First-principles data

Nb4SiCN2 in I4/mmm by GGA-PBE (remark: doubtful: the cell and its end members may not have kept one structure) -> mixing enthalpy with respect to P4/mmm Nb2CN and P4/mmm Nb2SiN 103.9 meV per atom